Formula & Space group & Case & Method & Remark & Result \\
\hline
BeCdSn2Sb4 & I-42m & - & r²SCAN+rVV10 & without scattering by electrons & κL along a at 300 K (BTE, r2SCAN) 11.17 W m⁻¹ K⁻¹; lattice contribution to the thermal conductivity along b at 300 K (Boltzmann transport, r2SCAN meta-GGA) 11.17 W m⁻¹ K⁻¹; κL along c at 300 K (r2SCAN-BTE) 9.63 W m⁻¹ K⁻¹; direction-averaged phonon thermal conductivity of the isotopically pure crystal at 300 K from the Boltzmann transport equation with r2SCAN 10.85 W m⁻¹ K⁻¹; r2SCAN Boltzmann-transport lattice thermal conductivity κl along the best-conducting direction at 300 K 11.17 W m⁻¹ K⁻¹ \\
ZrMoSi(001) surface & Pnma & - & DFT-r2SCAN & - & E_surf 2.53 J/m2 \\
Nb3W2Mo4 & P-3m1 & - & vdW-DF3-opt2 & - & V/N 16.2 Å^3/atom \\
Ge2AsTe6 & C2/c & (10-1) surface & r²SCAN+rVV10 & - & E_surf 0.36 J/m2 \\